Computed values

1. Na2TlGaSe6 in Cm: DFT (PBEsol) lowest zone-centre optic mode frequency (negative when imaginary) 34.46 cm-1
2. diindium sulfide in Cmcm: vdW-DF-C09 lowest zone-centre optic mode frequency (negative when imaginary) 37.92 cm-1
3. KInS in Cmcm: DFT (r2SCAN) lowest zone-centre optic mode frequency (negative when imaginary) 51.34 cm-1
4. PtPdS4 in P21/c: rVV10 lowest zone-centre optic mode frequency (negative when imaginary) 16.02 cm-1
5. Mg5CdS2Se2Te2 in P1: DFT (PBEsol) lowest zone-centre optic mode frequency (negative when imaginary) 43.33 cm-1, ⟨ε∞⟩ 5.295, polarization-averaged long-wavelength refractive index 2.301
6. Na4AuIBrCl in P2/m, +0.8% uniaxial strain along [001]: DFT (PBEsol) lowest zone-centre optic mode frequency (negative when imaginary) 30.36 cm-1, ⟨ε∞⟩ 3.784, polarization-averaged long-wavelength refractive index 1.945
7. CuAl in P6/mmm: PET-OMat-S (machine-learned potential) lowest zone-centre optic mode frequency (negative when imaginary) 107.2 cm-1
8. Au2AgIn2Sn in P-4m2, biaxially strained by -0.75% in the (001) plane: HSE12s lowest zone-centre optic mode frequency (negative when imaginary) 40.42 cm-1
9. InGaAl2N3P in Pm: DFT (PBEsol) lowest zone-centre optic mode frequency (negative when imaginary) 36.10 cm-1
10. Fe2CoPb in F-43m: PET-OMat-S (machine-learned potential) lowest zone-centre optic mode frequency (negative when imaginary) 145.3 cm-1
11. Na2Cu2ZrSe4 in C2/m: DFT (PBEsol) lowest zone-centre optic mode frequency (negative when imaginary) 50.22 cm-1
12. RbHS in P21/m, -1.5% biaxial strain in the (010) plane: DFT (PBEsol) lowest zone-centre optic mode frequency (negative when imaginary) 28.63 cm-1, ⟨ε∞⟩ 2.943, polarization-averaged long-wavelength refractive index 1.716